Calculated properties

Ni2 Ru1 W1 (No. 139), (100) slab, t_film = 7.3 Å
functional: DFT-r2SCAN
work function: 4.63 eV

C6 Ca3 Mg1 (No. 6)
functional: DFT-r2SCAN
hole mass (harmonic mean over directions): 1.173 m_e
shear modulus (Hill average): 20.06 GPa
Young's modulus (Hill average): 54.99 GPa
Poisson's ratio (Hill average): 0.371
longitudinal speed of sound in a polycrystal: 6.541 km/s
transverse speed of sound in a polycrystal: 2.964 km/s

Hg2 S3 Te1 Zn2 (No. 156), (11-20) slab, t_film = 10.1 Å
functional: r2SCAN+D4
electron affinity: 4.23 eV

Ag1 Ir2 Mg6 (No. 164), (11-20) slab, t_film = 9.1 Å
functional: DFT (LDA)
density of states within about 0.2 eV of the Fermi level: 0.473 states/eV per atom

CaRuBi2O8 (P2/m), N substituting for O (site 1 of 3), 1 in 16
functional: DFT-r2SCAN
lattice constant a: 4.846 Å
lattice constant b: 6.764 Å
lattice constant c: 4.890 Å
mean distance from the doped site to its 3 nearest neighbours: 2.212 Å
change in volume per atom: -1.485 %

1T-VS2 (P-3m1), Al substituting for V, 11.1% Al
functional: PBEsol+DMFT
largest lasting moment of a d shell in the paramagnet: 0.476 μB
largest instantaneous moment of a d shell: 1.857 μB

Hf3 S5 Se3 Ti1 (No. 8), Se-site P (next to 2 Hf and 1 Ti), 1-in-9 replacement
functional: r2SCAN+D3(BJ)
lattice constant a: 12.51 Å
lattice constant b: 7.224 Å
lattice constant c: 5.929 Å
mean distance from the doped site to its 3 nearest neighbours: 2.498 Å
change in volume per atom: -1.415 %

Ni2 P2 U1 (No. 139), (100) slab, t_film = 3.7 Å
functional: PBEsol+SOC
theoretical band gap: 0.00 eV

Cd2 S3 Se1 Zn2 (No. 156), neutral Xe at an interstitial site, 32-atom host supercell, chemical potentials taken from the elemental phases
functional: DFT-PBEsol
formation energy: 5.04 eV

Se10 Ti4 Zr1 (No. 164)
functional: DFT (LDA)
density of states within about 0.4 eV of the Fermi level: 0.389 states/eV per atom

B2 Fe1 Mn1 Sc1 (No. 119), neutral B monovacancy, 25-atom host supercell, chemical potentials taken from the elemental phases
functional: DFT-HSE06
remark: doubtful: it includes the strain energy of another functional's geometry
formation energy: 1.80 eV

Zr3TiAs4 (P3m1), neutral Zr vacancy (site 3 of 3), 32-atom cell
functional: DFT (LDA)
density of states within about 0.4 eV of the Fermi level: 0.458 states/eV per atom

As1 Bi1 K4 Na2 (No. 187)
functional: r2SCAN0
theoretical widest gap near the Fermi level: 1.347 eV
theoretical gap between filled and empty levels: 1.347 eV

Ag8 Ni1 (No. 139), Ag-site Pd (next to 10 Ag and 2 Ni), 1-in-24 replacement
functional: DFT-HSE06
density of states within about 0.4 eV of the Fermi level: 0.273 states/eV per atom

S2 Se1 Sr6 Te3 (No. 5)
functional: BLYP
remark: doubtful: it includes the strain energy of another functional's geometry
formation energy: -2.00 eV per atom

Ga3 La1 (No. 12), (100) slab, t_film = 10.9 Å
functional: DFT-PBEsol
surface energy: 0.98 J/m²

Ir3 Ru3 W2 (No. 6), Ir-site Ag (site 3 of 3), 1-in-12 replacement
functional: DFT-r2SCAN
lattice constant a: 5.469 Å
lattice constant b: 4.377 Å
lattice constant c: 5.486 Å
mean distance from the doped site to its 12 nearest neighbours: 2.756 Å
change in volume per atom: 0.474 %

Cs2 Se4 Sr1 Zn2 (No. 12), (010) slab, t_film = 8.5 Å
functional: DFT-PBEsol
ionization energy: 4.03 eV

Ag1 F4 Pd1 (No. 15), F-site O (2-fold site), 1-in-16 replacement
functional: DFT-r2SCAN
lattice constant a: 7.330 Å
lattice constant b: 10.96 Å
lattice constant c: 5.494 Å
mean distance from the doped site to its 2 nearest neighbours: 1.935 Å
change in volume per atom: 0.030 %

Au3 Ba1 Ge1 (No. 107), (100) slab, t_film = 7.1 Å
functional: DFT-r2SCAN
density of states within about 0.2 eV of the Fermi level: 0.420 states/eV per atom

WRu3 (I4/mmm), (100) surface, 5.7 Å film
functional: DFT-r2SCAN
surface energy: 3.40 J/m²

Al12 Re1 (No. 204), Al-site In, 4.17% In doping
functional: DFT-r2SCAN
lattice constant a: 7.537 Å
mean distance from the doped site to its 11 nearest neighbours: 2.879 Å
change in volume per atom: 2.238 %

Co4Sb4TeS3 (P1)
functional: MACE-MPA-0 (machine-learned potential)
transverse speed of sound in a polycrystal: 2.844 km/s
elastic Debye temperature: 359.9 K

Pb1 S1 Se1 Sn1 (No. 160), neutral Sn monovacancy (next to 6 Se), 32-atom host supercell, chemical potentials taken from the elemental phases
functional: DFT-HSE06
remark: doubtful: it includes the strain energy of another functional's geometry
formation energy: 0.78 eV

P1 Te1 Y2 (No. 194), Y-site Dy, 1-in-16 replacement
functional: HISS
net spin moment of the cell: 7.531 μB
largest spin moment on one atom: 5.084 μB

TiMo (Pmmn), (010) surface, 8.9 Å film
functional: DFT (LDA)
density of states within about 0.2 eV of the Fermi level: 1.191 states/eV per atom

B1 Mg3 N3 (No. 123), Mg-site Mn (5-fold site), 1-in-24 replacement
functional: r2SCAN+rVV10
theoretical widest gap near the Fermi level: 0.618 eV
theoretical gap between filled and empty levels: 0.618 eV

Se1 Te1 Zn2 (No. 8), (010) slab, t_film = 6.2 Å
functional: DFT (LDA)
remark: doubtful: it includes the strain energy of another functional's geometry
surface energy: 0.46 J/m²

hexagonal KLiSO4, neutral Li monovacancy, 42-atom host supercell
functional: vdW-DF-C09
net spin moment of the cell: 0.991 μB
largest spin moment on one atom: 0.095 μB

Ag3 Au2 La3 (No. 189), neutral Au on the Ag site, 24-atom host supercell, chemical potentials taken from the elemental phases
functional: DFT-HSE06
remark: doubtful: it includes the strain energy of another functional's geometry
formation energy: -0.84 eV

Ni3 Pt2 (No. 139), Pt-site Ga, 1-in-10 replacement
functional: PET-OMat-S (machine-learned potential)
substitution energy: -1.18 eV

Rh4 Sc1 Zn1 Zr2 (No. 166), (11-20) slab, t_film = 11.2 Å
functional: vdW-DF-cx
remark: doubtful: it includes the strain energy of another functional's geometry
surface energy: 2.09 J/m²